## amorphous InGaO_x (In/Ga = 3/1), O atom (of a hydroxyl; neighbours Ga at 1.94 Å (which has 4 O), In at 2.29 Å (5 O), In at 2.35 Å (6 O); H at 0.978 Å; 0.98 Å from the defect) at interstitial H (charge +1; as a hydroxyl; nearest metals Ga at 2.4 Å, In at 2.6 Å, In at 2.7 Å, In at 3.4 Å and In at 3.6 Å)
r2SCAN ΔSCF results
remark: a learned potential made the glass; without the cell's charged background, about 0.2 eV higher per unit of positive charge
ΔBE(O 1s) relative to the O mean in the defect-free film: 2.82 eV

## α-Al2O3 (R-3c), Hf on Al's site next to Y on Al's site, charge -1, atom: O with 2 Al at 1.80 to 2.02 Å, 1 Hf at 2.05 Å and 1 Y at 2.09 Å, 2.0 Å from the defect
PBEsol ΔSCF on r2SCAN geometries results
remark: such values missed their lab check
O 1s binding energy shift with respect to the pristine bulk: -1.04 eV

## amorphous InGaZnO_x (In/Ga/Zn molar ratio 3/1/2), O atom (of those within 4 Å) whose 1s level changes most at an O vacancy holding two H (charge 0)
LAK ΔSCF on r2SCAN geometries results
remark: not checked against measurements; a learned potential made the glass; some sites include a lasting rearrangement of the glass
mean O 1s core-level binding-energy shift over 8 sites (relative to the O mean in the defect-free film): -0.10 eV
lowest O 1s core-level shift among 8 sites, relative to the mean O 1s binding energy of the defect-free film: -0.63 eV
O 1s binding energy minus its mean over O atoms in the defect-free film, highest of 8 sites: 0.48 eV
1-standard-deviation spread of the O 1s XPS chemical shift over 8 sites: 0.39 eV

## zircon-type HfSiO₄, vacancy-phosphorus pair (V_Hf–P_Si), charge -1, atom: O with 1 O at 1.49 Å and 1 Si at 1.70 Å, 1.9 Å from the defect
r2SCAN ΔSCF results
remark: such values missed their lab check; less sure, as charge may have moved towards the hole
O 1s binding energy shift with respect to the pristine bulk: 1.54 eV
final-state contribution to the O 1s core-level shift relative to the perfect crystal: -0.22 eV

## fluorinated hexagonal (wurtzite) ZnO(101̄0) with a surface F density of 11.9 nm⁻², O atom (bonded to H and C, and to Zn of the surface; donating an H bond to O) of intact adsorbed MeOH, coverage 0.75 per nm²
HSE06 ΔSCF on r2SCAN+rVV10 geometries results
remark: not checked against measurements; the surface is metastable, as it has a lower form
O 1s XPS chemical shift referenced to gaseous methanol (O bonded to H and C): -0.02 eV

## hydroxylated (010) surface of β-Ga₂O₃ with OH densities of 5.8 nm⁻² (terminal) and 5.8 nm⁻² (bridging), O atom (in C2H6GaO; bonded to H and Ga, and to Ga of the surface; accepting an H bond from O) of the adsorbed product of the step O-GaEt2* + H2O → O-GaEt(OH)* + C2H6 (earlier: GaEt3 binds at O-H and loses Et as C2H6), coverage 0.73 per nm²
r2SCAN ΔSCF on r2SCAN+rVV10 geometries results
remark: not checked against measurements; the product may have lower forms
O 1s core-level shift with respect to O bound to 2 H atoms in gaseous H₂O: -2.65 eV
initial-state contribution to the oxygen 1s chemical shift from oxygen with 2 bonded hydrogen neighbours in H₂O vapour: 0.48 eV
final-state effect on the O 1s core-electron binding energy shift from O bonded to 2 H in gaseous H₂O: -3.13 eV

## amorphous InGaZnO_x (In/Ga/Zn molar ratio 3/1/1), O atom (of those within 4 Å) whose 1s level changes most at an O vacancy holding two H (charge 0)
HSE06 ΔSCF on r2SCAN geometries results
remark: not checked against measurements; a learned potential made the glass; some sites aren't minima in HSE06; some sites include a lasting rearrangement of the glass
mean O 1s core-level binding-energy shift over 8 sites (relative to the O mean in the defect-free film): 0.00 eV
lowest O 1s core-level shift among 8 sites, relative to the mean O 1s binding energy of the defect-free film: -0.59 eV
O 1s binding energy minus its mean over O atoms in the defect-free film, highest of 8 sites: 0.85 eV
1-standard-deviation spread of the O 1s XPS chemical shift over 8 sites: 0.57 eV

## SiO2 on GaN(1-100), O atom (bonded to 1 Si at 1.60 Å and 1 Ga at 1.84 Å with an angle of 129°; 2.9 Å from the defect's centre; 1.0 Å into the amorphous SiO2 from the interface) at an N vacancy (charge -1; 0.6 Å into the GaN from the interface) in a stack
r2SCAN ΔSCF on HSE06 geometries results
remark: atoms' shifts narrowly missed their lab check; one small model of the interface
E_B − ⟨E_B⟩ for O 1s (average taken inside the amorphous SiO₂ without the defect): -2.16 eV

## α-cristobalite SiO2(101) with 4.9 single silanols per nm², O atom (in C3H9O5Si; bonded to C and Si; accepting an H bond from O; one of 2 alike) of the adsorbed product of the step O-SiMe(OMe)2* + O3 → O-Si(OMe)2(OOOMe)* (earlier: SiMe(OMe)3 binds at O-H and loses OMe as MeOH), coverage 0.61 per nm²
r2SCAN ΔSCF on r2SCAN+rVV10 geometries results
remark: not checked against measurements; the product may have lower forms
core-level O 1s binding-energy shift (relative to O bonded to C and Si in gaseous SiMe(OMe)3): 0.69 eV
initial-state part of the O 1s shift (relative to O bonded to C and Si in gaseous SiMe(OMe)3): 1.45 eV
final-state (screening) part of the O 1s shift (relative to O bonded to C and Si in gaseous SiMe(OMe)3): -0.76 eV

## amorphous InZnO_x (In/Zn = 1/1), O atom (neighbours In at 2.06 Å (which has 5 O), In at 2.08 Å (5 O), In at 2.17 Å (4 O); 2.54 Å from the defect) at interstitial H (charge -1; as H on metal; nearest metals In at 1.9 Å, Zn at 2.0 Å, In at 2.2 Å, In at 3.0 Å and In at 3.4 Å)
r2SCAN ΔSCF results
remark: not checked against measurements; a learned potential made the glass; usually not the lowest form at this charge; includes a lasting rearrangement of the glass; without the cell's charged background, about 0.2 eV higher per unit of positive charge
ΔBE(O 1s) relative to the O mean in the defect-free film: -0.35 eV

## Ru(0001) slab with an ordered (2×2) overlayer of O adatoms in threefold hcp positions (¼ monolayer), O atom (bonded to C; one of 3 alike) of intact adsorbed Cr(CO)6, coverage 0.99 per nm²
PBEsol ΔSCF on r2SCAN+rVV10 geometries results
remark: not checked against measurements; at best metastable, as a reacted form is lower
O 1s binding energy shift relative to O bonded to C in gas-phase Cr(CO)₆ (work function of the adsorbate-free surface added): -1.67 eV

## HfO2/SiO2 on Si(110), O atom (bonded to 1 H at 0.98 Å and 2 Si at 1.73 to 1.86 Å; bonded to the added H; 0.8 Å into the amorphous SiO2 from the Si/SiO2 interface at the channel's lower face) at interstitial H (charge +1; 1.5 Å into the amorphous SiO2 from the Si/SiO2 interface at the channel's lower face) in a stack
PBEsol ΔSCF on HSE06 geometries results
remark: atoms' shifts narrowly missed their lab check; one small model of the interface
O 1s core-level shift (CLS) referenced to the same atom in the defect-free cell: 2.91 eV
initial-state term of ΔE_B(O 1s) relative to the same atom in the defect-free model: 2.75 eV
final-state term of ΔE_B(O 1s) relative to the same atom in the defect-free model: 0.16 eV